Simulation summary

formula & space group & case & functional & remark & result \\
\hline
C & Fd-3m & In on C's site, charge -1 & PBEsol (partly with r2SCAN force constants) + T-matrix & not checked against measurements; from a small supercell, whose images affect the defect strongly & lowest phonon scattering resonance frequency (sharp or broad) from phase-shift analysis 6.1 THz \\
gaseous TaF4(NiPr2) & - & name: (diisopropylamido)tetrafluorotantalum & G0W0@ωB97X-D3(BJ)//ωB97X-D3(BJ) & not checked against measurements & E$_B$ of occupied level 19 (numbered from the HOMO, degenerate levels grouped) 16.7 eV; E$_B$ of occupied level 20 (numbered from the HOMO, degenerate levels grouped) 17.4 eV; E$_B$ of occupied level 21 (numbered from the HOMO, degenerate levels grouped) 19.0 eV; E$_B$ of occupied level 22 (numbered from the HOMO, degenerate levels grouped) 20.7 eV; E$_B$ of occupied level 23 (numbered from the HOMO, degenerate levels grouped) 23.0 eV; E$_B$ of occupied level 24 (numbered from the HOMO, degenerate levels grouped) 23.9 eV \\
γ-InSe in space group R3m with Cd on 3.12% of its In sites, N(Cd) = 5.3×10²⁰ cm⁻³ & - & bulk, neutral dopants in a periodic supercell, site with 3 Se and 1 In neighbors below the layer midplane (along z), pristine r2SCAN+rVV10 lattice constants, 3m site symmetry, SOC neglected & TASK on r2SCAN+rVV10 geometries & not checked against measurements; another form is close in energy, and other methods may prefer it & Fermi level position below the valence band maximum 0.300 eV; depth of the Fermi level below the CBM 1.760 eV \\
(101)-oriented alpha-cristobalite SiO$_2$ with 4.9 Q3 Si-OH surface sites per nm² & - & band of the O-H stretch of OH bonded to Hf (one mode per cell) at the reacting site after the step Hf-O-H* + Hf(NMe2)4 → Hf-O-Hf(NMe2)3* + HNMe2 (earlier: HfCl4 binds at O-H and loses Cl as HCl, then H2O replaces the grafted group's Cl with OH, releasing HCl (three times)), slab model with a cell area of 1.6 nm² & r2SCAN+rVV10 & the product may have lower forms & mean bond distance of the stretching bonds 0.958 angstrom; bond-parallel Cartesian force constant k$_∥$ between the two bonded atoms 51.3 eV/Å² \\
zinc-blende GaP & F-43m & Mg on Ga's site, charge -1, atom: Ga with 4 P at 2.32 to 2.37 Å, 3.9 Å from the defect & r2SCAN & - & ground-state partial charge on gallium from Bader analysis 0.80 e; Δq$_{Bader}$(Ga) relative to the pristine bulk 0.00 e \\
MgZn7Se8 & F-43m & Ba on Zn's site, an ordered alloy, on the 4b site with 4 Se neighbours at a mean 2.47 Å, with the pure elements as reservoirs & r2SCAN with HSE06 band edges & not converged with the cell's size; not checked against measurements & midgap formation energy -0.95 eV; preferred defect charge q with the electron chemical potential at mid-gap 0.00 e \\
clean Cu(111) surface & - & C atom (bonded to O and 2 C; one of 2 alike) of intact adsorbed 2,2,6,6-tetramethyl-3,5-heptanedione (enol), coverage = 0.67/nm2 & RPBE ΔSCF on r2SCAN+rVV10 geometries & not checked against measurements & core-level C 1s binding-energy shift (relative to C bonded to O and 2 C in gaseous Hthd, a mean over 2 such atoms, after adding the adsorbate-free surface's work function) -1.73 eV \\
Hf$_2$Si$_2$O$_5$N$_2$ glass & - & reaction Si-N + HCl → Si-Cl + H-N of one molecule with one Si-N bond, for one typical Si–N bond of length 1.7 Å, Si bound to 2 O and 2 N, departing N bound to 3 Si, Si–N–Si angles of 122° and 123° to this bond & PBE0-D3(BJ) on r2SCAN+rVV10 geometries & the same calculation in r2SCAN+rVV10 missed its lab check on reaction energies; a learned potential made the glass; other bonds change too; the search is unsure in glasses with a metal; the molecule splits at another bond first & energy of the product minus that of the free molecule plus the empty glass 2.75 eV \\
V_Ga near the interface of SiO$_2$ on polar Al$_{0.25}$Ga$_{0.75}$N surfaces & - & depth 3.9 Å in Al$_{0.25}$Ga$_{0.75}$N, interface 2 = N-polar (000$\bar{1}$) Al$_{0.25}$Ga$_{0.75}$N meeting SiO$_2$, 4 N nearest neighbours & HSE06 & one site in one model; the defect moves or rebonds away from this site; includes a wider rearrangement of the stack; not converged with the cell's size; this method missed its lab check & (+4/+3) charge transition level above the VBM of Al$_{0.25}$Ga$_{0.75}$N 0.12 eV; E$_C$ − E$_t$ (+4/+3, Al$_{0.25}$Ga$_{0.75}$N) 3.60 eV; ε(+4/+3) − E$_{VBM}$, a-SiO$_2$ 1.05 eV; energy from the +4/+3 transition level up to the amorphous SiO$_2$ CBM 6.42 eV \\
Si$_3$N$_4$(0001) (β phase, NH$_2$: 6.0 nm⁻², NH: 6.0 nm⁻²) & - & C atom (in C5H4F3O2, which has no bond to the surface; bonded to H and 2 C) of reacted trifluoroacetylacetone (enol) (split into C5H4F3O2 (with no bond to the surface) and H (on N)), coverage = 0.67/nm2 & HSE06 ΔSCF on r2SCAN+rVV10 geometries & not checked against measurements; other products may be lower & core-level C 1s binding-energy shift (relative to C bonded to H and 2 C in gaseous Htfac) -2.89 eV \\
decomposition of CH$_3$NCHC(CH$_2$)OH* into CH$_3$NCHC(CH$_2$)O* and H* over Ni/Si-terminated NiSi(010) (lattice constants ordered b < a < c) & - & - & rev-vdW-DF2 & this method missed its lab check & energy barrier for the surface reaction from the adsorbed initial state 0.31 eV; TS energy vs. gas-phase reactant -2.41 eV \\
near-interface trivalent silicon (two Si back bonds, one O back bond), HfO$_2$ on Si(001) & - & 0.4 Å into the Si from interface 1, the upper (001) face of Si against HfO2, total charge 0, reaction: Si• + H2S → Si-SH + H & LC-ωPBE & one path at one site in one model; the bonds that change differ from those named; the released atom ends up bonded, not free; not checked against measurements & reverse reaction barrier 0.69 eV \\